1. YNiPb in P63/mmc: r2SCAN N(E) within ~0.2 eV of EF 0.506 states/eV per atom
2. Ti3Si5Ge in C2, -2.25% uniaxial deformation along [100], cell otherwise fixed: PBEsol N(E) within ~0.2 eV of EF 0.414 states/eV per atom, E_strain 7.579 meV per atom, applied uniaxial stress (σ > 0 for tension) -7.913 GPa
3. AuZn2Sn in P4/mmm, on the lattice of AuZn2Ag: HSE06 N(E) within ~0.2 eV of EF 0.268 states/eV per atom
4. Co5PtPdNi3 intermetallic in Amm2: PBEsol N(E) within ~0.2 eV of EF 1.068 states/eV per atom, spin polarisation of the electronic states near the Fermi level -71.55 %, largest atomic spin magnetic moment 1.809 μB
5. FePt2Pd6 intermetallic in C2/m, under +1.5% shear between [001] and [010]: r2SCAN N(E) within ~0.2 eV of EF 0.894 states/eV per atom, spin polarisation of the electronic states near the Fermi level -23.95 %, largest atomic spin magnetic moment 3.610 μB, E_strain 0.981 meV per atom, shear stress 1.414 GPa
6. Cr4Co2CAs in P-3m1: PBEsol N(E) within ~0.2 eV of EF 1.079 states/eV per atom, isotropic shear modulus μ (Hill approximation) 81.96 GPa, Hill-averaged Young's modulus 219.9 GPa, single-crystal elastic constant C11 310.2 GPa, single-crystal elastic constant C12 185.1 GPa, single-crystal elastic constant C13 171.9 GPa
7. copper cadmium tin selenide in Pmm2: r2SCAN N(E) within ~0.2 eV of EF 0.066 states/eV per atom
8. NdNiAl2 intermetallic in Cmcm: PBEsol (remark: doubtful: the run may have ended in a false, metastable or unconverged electronic or spin state) N(E) within ~0.2 eV of EF 2.152 states/eV per atom, spin polarisation of the electronic states near the Fermi level 72.46 %, largest atomic spin magnetic moment 3.116 μB
9. TiAg5 intermetallic in Cmmm, in the unit cell of MnAg5: r²SCAN+rVV10 N(E) within ~0.2 eV of EF 0.532 states/eV per atom, spin polarisation of the electronic states near the Fermi level 21.51 %, largest atomic spin magnetic moment 1.263 μB
10. VGe2 in P6222: AM05 N(E) within ~0.2 eV of EF 0.644 states/eV per atom
11. Ni3In2 intermetallic in P-3m1: MS2 N(E) within ~0.2 eV of EF 0.784 states/eV per atom
12. chromium cobalt germanide CrCo2Ge in P4/mmm: AM05 N(E) within ~0.2 eV of EF 0.551 states/eV per atom, average Fermi velocity 2.253 10⁵ m/s, spin polarisation of the electronic states near the Fermi level 85.29 %, largest atomic spin magnetic moment 2.040 μB